Calculated properties

[RPBE//rev-vdW-DF2] an adlayer of atomic C on Ru(0001), 1.02 nm² cell: mean energy of formation per adsorbate from CH₄(g) and H₂(g) at 1.0 per nm² = 1.46 eV, mean energy of formation per adsorbate from CH₄(g) and H₂(g) at 3.9 per nm² = 1.60 eV, mean energy of formation per adsorbate from CH₄(g) and H₂(g) at 5.9 per nm² = 1.82 eV, mean energy of formation per adsorbate from CH₄(g) and H₂(g) at 7.9 per nm² = 2.03 eV, mean energy of formation per adsorbate from CH₄(g) and H₂(g) at 9.8 per nm² = 2.27 eV, mean energy of formation per adsorbate from CH₄(g) and H₂(g) at 11.8 per nm² = 2.52 eV
[optB88-vdW//rev-vdW-DF2] adsorbed layer of molybdenum atoms on the Si termination of hexagonal-phase MoSi₂(101̄1), in-plane cell area 1.07 nm² (remark: not checked against measurements; the surface itself rearranges; at best metastable in rev-vdW-DF2; may be far too high, as forms that rebuild the surface were set aside): average formation energy per adsorbed species at 19.7 per square nanometre, referred to solid molybdenum = 0.62 eV
[RPBE//rev-vdW-DF2] CN/Mo(111), in-plane cell area 1.2 nm² (remark: the surface itself rearranges; at best metastable in rev-vdW-DF2; a forced packing, past saturation; lies above a mixture of thinner and denser layers in rev-vdW-DF2): mean formation energy per adsorbate at 16.6 per nm², referenced to CH₄(g), NH₃(g) and H₂(g) = 2.89 eV